DFT results

We ran HSE06 ΔSCF on r²SCAN+rVV10 geometries on a B atom (in B2H6; bonded to 4 H, and to Al of the surface) of reacted B2H6 (rearranged) on clean (10-10)-oriented AlN surface (coverage 1.08 per nm²) (remark: its lab check passed, but had no case like this; other products may be lower) and found that its BE(B 1s) relative to E_vac of the surface prior to adsorption (single-line experimental calibration) is 194.19 eV.
We ran HSE06 ΔSCF on r²SCAN+rVV10 geometries on a B atom (in B2H6; bonded to 3 H, and to O of the surface) of reacted B2H6 (rearranged) on fluorinated (001)-oriented m-HfO2 slab with 7.6 bridge-bonded F atoms per nm² (coverage 0.95 per nm²) (remark: its lab check passed, but had no case like this; one of several forms of this termination; the surface is metastable, as it has a lower form; other products may be lower) and found that its BE(B 1s) relative to E_vac of the surface prior to adsorption (single-line experimental calibration) is 195.24 eV.
When an added B atom (bonded to 2 Al at 2.12 Å, 3 Ti at 2.23 to 2.41 Å and 1 Hf at 2.58 Å; 0.6 Å outside the electrode's outer plane) at interstitial B (0.6 Å outside the electrode's outer plane) in a stack of Ti3AlC(001)/monoclinic HfO2(001)/Ti3AlC(001) is calculated with LAK ΔSCF on r²SCAN geometries (remark: atoms' shifts narrowly missed their lab check; one small model of the interface; the stack's own moments are left out; the oxide's binding energies are probably too high), the Fermi-level-referenced B 1s binding energy (calibrated with one measured line) is 186.81 eV.
We ran HSE06 ΔSCF on an added B atom (bonded to 3 C at 1.64 to 1.66 Å; 1.2 Å into the 4H-SiC from the interface at the Si face (0001) of 4H-SiC) at a Si dangling bond (backed by three C) with B in place of the Si (charge 0; 1.2 Å into the 4H-SiC from the interface at the Si face (0001) of 4H-SiC) in a stack of SiO2 on the polar faces of 4H-SiC (remark: atoms' shifts narrowly missed their lab check; one small model of the interface) and found that its B 1s CEBE (zero at EV of 4H-SiC, scale calibrated to one measured line) is 188.84 eV.
When a B atom (bonded to 4 H, and to 3 Ru of the surface) of intact adsorbed BH3 on Ru(0001) surface with a monolayer of hydrogen adsorbed at fcc hollow sites (coverage 0.99 per nm²) is calculated with PBEsol ΔSCF on r²SCAN+rVV10 geometries (remark: its lab check passed, but had no case like this; a bond of the surface opens), the B 1s core-level binding energy relative to EF (calibrated against one experimental peak) is 189.40 eV.
We ran PBEsol ΔSCF on r²SCAN+rVV10 geometries on a B atom (in a molecule with no bond to the surface; bonded to 3 N) of intact adsorbed B(NMe2)3 on (101)-oriented α-cristobalite SiO2 with a single-silanol surface concentration of 4.9 × 10¹⁴ cm⁻² (coverage 0.61 per nm²) (remark: its lab check passed, but had no case like this) and found that its BE(B 1s) relative to E_vac of the surface prior to adsorption (single-line experimental calibration) is 196.22 eV.
We ran PBEsol ΔSCF on r²SCAN+rVV10 geometries on a B atom (in B2H6; bonded to 4 H) of reacted B2H6 (rearranged) on fluorinated wurtzite ZnO(10-10) with 11.9 F per nm² (coverage 0.75 per nm²) (remark: its lab check passed, but had no case like this; the surface is metastable, as it has a lower form; other products may be lower) and found that its BE(B 1s) relative to E_vac of the surface prior to adsorption (single-line experimental calibration) is 194.93 eV.